Calculated properties

Within r2SCAN+rVV10, a neutral 180° wall between polar domains in SnS-structured monolayer PbSnS₂ (top Sn–S, bottom Pb–S) (wall seeded between two rows, two walls per 6 cells) (remark: not checked against measurements; the wall may be at a saddle, and functionals differ widely) is found to have a domain wall formation energy (< 0 when stripe domains are lower in energy) of 19.57 meV/Å and a ratio of the peak polar displacement between domain walls to that of the monodomain layer of 0.90. Within DFT-LDA, an electrically neutral 180° domain boundary in a monolayer of GeS in the SnS structure type (at +2% strain along the armchair axis with the other axis held, started between two rows, two walls per 10 cells) (remark: not checked against measurements; the wall may be at a saddle, and functionals differ widely) is found to have a domain wall formation energy (< 0 when stripe domains are lower in energy) of 73.02 meV/Å, a DW thickness via the steepest gradient between neighboring rows of 5.2 angstrom and a ratio of the peak polar displacement between domain walls to that of the monodomain layer of 0.99.